- GaN, H-As pair (H_i–As_N), charge 0, spin 1/2, about Cs symmetry, nucleus: Ga with 1 H at 1.82 Å and 3 N at 1.96 to 1.97 Å, with the most spin: PBEsol on HSE06 geometries (remark: this charge is never the stable one; the isotropic part lacks core polarization) ⁶⁹Ga isotropic hyperfine coupling 1997 MHz, ⁶⁹Ga anisotropic hyperfine parameter b (A∥ = a + 2b) 78.5 MHz